| compound | space group | theory | net magnetic moment [μB/atom] |
|---|---|---|---|
| Zn2NiSeO6 | C2/c | r2SCAN+U | 0.20 |
| Sc<sub>6</sub>CoNi<sub>2</sub> | Immm, No. 71 | r²SCAN | 0.00 |